At the harmonic transition-state theory on r2SCAN+rVV10//rev-vdW-DF2 level, the surface reaction BH2OC(CH3)(CHC(CH3)(O))_ads → acac_ads + BH2_ads on Rh(111) (acac: acetylacetonate) (remark: the same calculation in rev-vdW-DF2 missed its lab check on barriers; the slab's lower magnetic state isn't used) shows a log10(k1/s⁻¹), forward step, T = 200 °C of 6.5, a log10(k1/s⁻¹), forward step, T = 300 °C of 7.7, a log10(k1/s⁻¹), forward step, T = 400 °C of 8.5, a log₁₀(k_−1/s⁻¹), reverse step, per site with θ = 1 for each reacting adsorbate, T = 300 °C of 7.9 and a log10 γ at 300 °C, γ = reaction probability per gas-surface collision of 0.0. According to harmonic transition-state theory on rev-vdW-DF2, CF3C(O)O(ads) → CF2C(O)O(ads) + F(ads) on the Ru(0001) surface (remark: this method missed its lab check on barriers) has a log10(k1/s⁻¹), forward step, T = 200 °C of 2.7, a log10(k1/s⁻¹), forward step, T = 300 °C of 4.5, a log10(k1/s⁻¹), forward step, T = 400 °C of 5.8 and a log₁₀(k_−1/s⁻¹), reverse step, per site with θ = 1 for each reacting adsorbate, T = 300 °C of 0.9. At the harmonic transition-state theory on rev-vdW-DF2 level, the conversion of surface-bound Al(CH3)2 and MoO2Cl2 into surface-bound Al(CH3)2Cl and MoO2Cl on Mo(110) (remark: this method missed its lab check on barriers; only an estimate, as no saddle converged) shows a log10 k_fwd (s⁻¹ per site, unit coverages) at 200 °C of 8.8, a log10 k_fwd (s⁻¹ per site, unit coverages) at 300 °C of 9.4, a log10 k_fwd (s⁻¹ per site, unit coverages) at 400 °C of 9.8 and a log₁₀(k_−1/s⁻¹), reverse step, per site with θ = 1 for each reacting adsorbate, T = 300 °C of 10.6. At the harmonic transition-state theory on optB88-vdW//rev-vdW-DF2 level, the transfer of one CH3CH(CH2)CH3 group from adsorbed Al(CH3CH(CH2)CH3)2I to the Al-terminated γ-TiAl(110) surface (leaving adsorbed Al(CH3CH(CH2)CH3)I) (remark: the same calculation in rev-vdW-DF2 missed its lab check on barriers) shows a log10(k1/s⁻¹), forward step, T = 200 °C of 12.4, a log10(k1/s⁻¹), forward step, T = 300 °C of 12.4, a log10(k1/s⁻¹), forward step, T = 400 °C of 12.4, a log₁₀(k_−1/s⁻¹), reverse step, per site with θ = 1 for each reacting adsorbate, T = 300 °C of 9.7 and a log10 γ at 300 °C, γ = reaction probability per gas-surface collision of 0.0. According to harmonic transition-state theory on r2SCAN+rVV10//rev-vdW-DF2, *NH3 + *F → *NH2 + *HF on Ir(111) (remark: the same calculation in rev-vdW-DF2 missed its lab check on barriers; a lower minimum lies just before the saddle) has a log10 k_fwd (s⁻¹ per site, unit coverages) at 200 °C of 3.8, a log10 k_fwd (s⁻¹ per site, unit coverages) at 300 °C of 5.4 and a log10 k_fwd (s⁻¹ per site, unit coverages) at 400 °C of 6.6. At the harmonic transition-state theory on optB88-vdW//rev-vdW-DF2 level, CH2NH(ads) → CHNH(ads) + H(ads) on the W(110) surface (remark: the same calculation in rev-vdW-DF2 missed its lab check on barriers) shows a log10(k1/s⁻¹), forward step, T = 200 °C of 10.6, a log10(k1/s⁻¹), forward step, T = 300 °C of 11.1, a log10(k1/s⁻¹), forward step, T = 400 °C of 11.5, a log₁₀(k_−1/s⁻¹), reverse step, per site with θ = 1 for each reacting adsorbate, T = 300 °C of 4.8 and a log10 γ at 300 °C, γ = reaction probability per gas-surface collision of 0.0. According to harmonic transition-state theory on optB88-vdW//rev-vdW-DF2, CNH2* → CNH* + H* on N/Ti-terminated TiN(100) (remark: the same calculation in rev-vdW-DF2 missed its lab check on barriers) has a log10(k1/s⁻¹), forward step, T = 200 °C of 4.7, a log10(k1/s⁻¹), forward step, T = 300 °C of 6.2, a log10(k1/s⁻¹), forward step, T = 400 °C of 7.2 and a log₁₀(k_−1/s⁻¹), reverse step, per site with θ = 1 for each reacting adsorbate, T = 300 °C of 6.1. According to harmonic transition-state theory on RPBE//rev-vdW-DF2, the reaction cyclo[CH2CH2CHCHCH]* → CpH* + H* on Si-terminated hexagonal MoSi2(10-11) has a log10(k1/s⁻¹), forward step, T = 200 °C of 6.2, a log10(k1/s⁻¹), forward step, T = 300 °C of 7.6, a log10(k1/s⁻¹), forward step, T = 400 °C of 8.6 and a log₁₀(k_−1/s⁻¹), reverse step, per site with θ = 1 for each reacting adsorbate, T = 300 °C of 2.4.